According to r2SCAN+rVV10, a free-standing slab model of the anatase (I41/amd) TiO₂ (101) surface containing 6 cation layers (2×1 cell, bare, doped with 2 Sc for Ti and 1 O vacancy per 39 Å² cell, dopants in the outermost cation layer) (remark: not checked against measurements) has a mean Sc ECoN of 4.9, an average Sc bond length of 2.024 angstrom, a mean Bader charge qB of scandium of 2.06 e, a closest Sc···Sc contact distance of 3.04 angstrom, a distance from the O vacancy to the nearest Sc atom of 1.80 angstrom and an average change in bond vectors far from the dopants of 0.01 angstrom.